At the r²SCAN on HSE06 geometries level, Ag on Si's site in 3C-SiC (space group F-43m) (3C polytype, charge +1, spin 1, about C3v symmetry, nucleus: Si with 4 C at 1.85 to 1.88 Å, 1.85 Å from the atom with the most spin, mean of 6 alike) (remark: the isotropic part lacks core polarization) shows an isotropic ²⁹Si hyperfine coupling a of 8.20 MHz and an axial ²⁹Si hyperfine coupling b (A∥ = a + 2b) of -0.36 MHz.